Simulation summary

[DFT-PBEsol] triclinic ordered Ta0.75Nb0.25AsO [P1]: heat of formation = -1.3 eV/atom
[GAM] rhombohedral TiVMo2O6 [R3] (remark: doubtful: it includes the strain energy of another functional's geometry): heat of formation = -1.5 eV/atom
[DFT-r2SCAN] Fe6Co4NiPd [C2/m] (remark: doubtful: it relaxed to a cell whose proportions differ from the given one's by over 8%): heat of formation = -0.1 eV/atom
[PET-OMat-S (machine-learned potential)] tetragonal CoNi2Ge3 [P4/mmm]: heat of formation = 0.0 eV/atom
[r2SCAN+D3(BJ)] Hf2S3Se [C2/m]: heat of formation = -1.8 eV/atom
[DFT (LDA)] Al5P3BiSb [R3m] (remark: doubtful: it includes the strain energy of another functional's geometry): heat of formation = -0.3 eV/atom
[DFT-r2SCAN] ilmenite-type ZnMnO3: heat of formation = -1.9 eV/atom
[DFT-PBEsol] trigonal Rb2YScS4 [P-3m1]: heat of formation = -1.8 eV/atom